According to DFT-PBEsol, YBiCu2S4 (P3m1) has a Debye mean of the sound speeds of 2.64 km/s, a highest sound speed in any direction of 5.00 km/s, a lowest sound speed in any direction of 1.86 km/s, an acoustic impedance of a polycrystal of 26.6 MRayl and a least lattice thermal conductivity at 300 K by Cahill's model of 0.66 W/(m K).
According to DFT-r2SCAN, CuP2YZn (P3m1, #156) has an electronic permittivity of 15.61, a lowest optical vibration at Γ of 86 cm⁻¹ and a highest vibration at Γ, with the longitudinal shift of 350 cm⁻¹.